With r2SCAN+rVV10, we obtain for the 121Sb Mössbauer spectrum of La3Y2Sb3 in P6_3/mcm an isomer shift against InSb (Sb) of 1.39 mm/s, a quadrupole coupling (Sb) of 3.34 mm/s and a field gradient Vzz (Sb) of -7.62 ×10²¹ V/m².
With r2SCAN+rVV10, we obtain for the 121Sb Mössbauer spectrum of Y2Sb in I4/mmm an isomer shift against InSb (Sb) of 1.97 mm/s, a quadrupole coupling (Sb) of -0.33 mm/s, a field gradient Vzz (Sb) of 0.76 ×10²¹ V/m² and a field gradient's asymmetry (Sb) of 0.00.
With r2SCAN+rVV10, we obtain for the 121Sb Mössbauer spectrum of Tl2BiSbSe4 in Imma an isomer shift against InSb (Sb) of -7.76 mm/s, a quadrupole coupling (Sb) of -1.07 mm/s, a field gradient Vzz (Sb) of 2.43 ×10²¹ V/m² and a field gradient's asymmetry (Sb) of 0.07.
With r2SCAN+rVV10, we obtain for the 121Sb Mössbauer spectrum of RbNaAgSb in P2_1/m an isomer shift against InSb (Sb) of 1.08 mm/s, a quadrupole coupling (Sb) of -3.47 mm/s, a field gradient Vzz (Sb) of 7.92 ×10²¹ V/m² and a field gradient's asymmetry (Sb) of 0.96.
Calculations on the 121Sb Mössbauer spectrum of Ba4GaSb in Pnma with DFT-r2SCAN yield an isomer shift against InSb (Sb) of 1.13 mm/s, a quadrupole coupling (Sb) of -2.76 mm/s, a field gradient Vzz (Sb) of 6.30 ×10²¹ V/m² and a field gradient's asymmetry (Sb) of 0.37.
Calculations on the 121Sb Mössbauer spectrum of V4SbTe8 in F-43m with r2SCAN+rVV10 yield an isomer shift against InSb (Sb) of -3.02 mm/s and a quadrupole coupling (Sb) of 0.00 mm/s.
With DFT-r2SCAN, we obtain for the 121Sb Mössbauer spectrum of Ti2Pd8Sb in C2/m an isomer shift against InSb (Sb) of 0.93 mm/s, a quadrupole coupling (Sb) of 4.23 mm/s, a field gradient Vzz (Sb) of -9.65 ×10²¹ V/m² and a field gradient's asymmetry (Sb) of 0.73.
Calculations on the 121Sb Mössbauer spectrum of In4SbS8 in Cm with r2SCAN+rVV10 yield an isomer shift against InSb (Sb) of -3.26 mm/s, a quadrupole coupling (Sb) of 8.21 mm/s, a field gradient Vzz (Sb) of -18.7 ×10²¹ V/m² and a field gradient's asymmetry (Sb) of 0.15.
Calculations on the 121Sb Mössbauer spectrum of Y5Sb3F in P6_3/mcm with DFT-r2SCAN yield an isomer shift against InSb (Sb) of 1.82 mm/s, a quadrupole coupling (Sb) of -3.17 mm/s, a field gradient Vzz (Sb) of 7.23 ×10²¹ V/m² and a field gradient's asymmetry (Sb) of 0.02.
With r2SCAN+rVV10, we obtain for the 121Sb Mössbauer spectrum of BaAg3Sb2 in P-3m1 an isomer shift against InSb (Sb) of 0.24 mm/s, a quadrupole coupling (Sb) of 2.02 mm/s, a field gradient Vzz (Sb) of -4.61 ×10²¹ V/m² and a field gradient's asymmetry (Sb) of 0.00.
With DFT-r2SCAN, we obtain for the 121Sb Mössbauer spectrum of LaIr2SnSb in P4/nmm an isomer shift against InSb (Sb) of 2.62 mm/s, a quadrupole coupling (Sb) of 2.80 mm/s, a field gradient Vzz (Sb) of -6.39 ×10²¹ V/m² and a field gradient's asymmetry (Sb) of 0.00.
Calculations on the 121Sb Mössbauer spectrum of K2Sb2Se5 in P-1 with r2SCAN+rVV10 yield an isomer shift against InSb (Sb) of -4.52 mm/s, a quadrupole coupling (Sb) of 7.62 mm/s, a field gradient Vzz (Sb) of -17.4 ×10²¹ V/m² and a field gradient's asymmetry (Sb) of 0.55.
Calculations on the 121Sb Mössbauer spectrum of Lu6FeSb2 in P-62m with DFT-r2SCAN yield an isomer shift against InSb (Sb) of 1.85 mm/s, a quadrupole coupling (Sb) of 0.90 mm/s, a field gradient Vzz (Sb) of -2.05 ×10²¹ V/m² and a field gradient's asymmetry (Sb) of 0.00.
With DFT-r2SCAN, we obtain for the 121Sb Mössbauer spectrum of V4ZnC2Sb in P-6m2 an isomer shift against InSb (Sb) of 0.28 mm/s, a quadrupole coupling (Sb) of 10.50 mm/s, a field gradient Vzz (Sb) of -23.9 ×10²¹ V/m² and a field gradient's asymmetry (Sb) of 0.09.
With r2SCAN+rVV10, we obtain for the 121Sb Mössbauer spectrum of Ba2InSbS5 in Cmc2_1 an isomer shift against InSb (Sb) of -7.77 mm/s, a quadrupole coupling (Sb) of 7.63 mm/s, a field gradient Vzz (Sb) of -17.4 ×10²¹ V/m² and a field gradient's asymmetry (Sb) of 0.01.
Calculations on the 121Sb Mössbauer spectrum of WSb2O6 in Aea2 with DFT-r2SCAN yield an isomer shift against InSb (Sb) of -4.93 mm/s, a quadrupole coupling (Sb) of 16.99 mm/s, a field gradient Vzz (Sb) of -38.8 ×10²¹ V/m² and a field gradient's asymmetry (Sb) of 0.53.
With r2SCAN+rVV10, we obtain for the 121Sb Mössbauer spectrum of Ag2InSbS4 in Pmn21 an isomer shift against InSb (Sb) of -5.29 mm/s, a quadrupole coupling (Sb) of 7.50 mm/s, a field gradient Vzz (Sb) of -17.1 ×10²¹ V/m² and a field gradient's asymmetry (Sb) of 0.23.
With DFT-r2SCAN, we obtain for the 121Sb Mössbauer spectrum of Pt2SbS4 in I4_1/a an isomer shift against InSb (Sb) of -6.07 mm/s, a quadrupole coupling (Sb) of -5.71 mm/s, a field gradient Vzz (Sb) of 13.0 ×10²¹ V/m² and a field gradient's asymmetry (Sb) of 0.00.
With r2SCAN+rVV10, we obtain for the 121Sb Mössbauer spectrum of TlCuSbSe3 in P2_1/m an isomer shift against InSb (Sb) of -5.75 mm/s, a quadrupole coupling (Sb) of -0.33 mm/s, a field gradient Vzz (Sb) of 0.76 ×10²¹ V/m² and a field gradient's asymmetry (Sb) of 0.53.
With r2SCAN+rVV10, we obtain for the 121Sb Mössbauer spectrum of La6SbAs3Se2 in C2/m an isomer shift against InSb (Sb) of 1.07 mm/s, a quadrupole coupling (Sb) of 0.72 mm/s, a field gradient Vzz (Sb) of -1.64 ×10²¹ V/m² and a field gradient's asymmetry (Sb) of 0.05.
With DFT-r2SCAN, we obtain for the 121Sb Mössbauer spectrum of SrPd2SbAs in P4/nmm an isomer shift against InSb (Sb) of 1.26 mm/s, a quadrupole coupling (Sb) of -2.28 mm/s, a field gradient Vzz (Sb) of 5.19 ×10²¹ V/m² and a field gradient's asymmetry (Sb) of 0.00.
Calculations on the 121Sb Mössbauer spectrum of RbPbSb in P6_3mc with r2SCAN+rVV10 yield an isomer shift against InSb (Sb) of -0.42 mm/s, a quadrupole coupling (Sb) of 6.03 mm/s, a field gradient Vzz (Sb) of -13.7 ×10²¹ V/m² and a field gradient's asymmetry (Sb) of 0.00.
With DFT-r2SCAN, we obtain for the 121Sb Mössbauer spectrum of PdPt6Sb in P4/mmm an isomer shift against InSb (Sb) of 1.39 mm/s, a quadrupole coupling (Sb) of 1.11 mm/s, a field gradient Vzz (Sb) of -2.54 ×10²¹ V/m² and a field gradient's asymmetry (Sb) of 0.00.
With DFT-r2SCAN, we obtain for the 121Sb Mössbauer spectrum of LaPt2GeSb in P2_1/m an isomer shift against InSb (Sb) of 1.88 mm/s, a quadrupole coupling (Sb) of -1.83 mm/s, a field gradient Vzz (Sb) of 4.18 ×10²¹ V/m² and a field gradient's asymmetry (Sb) of 0.15.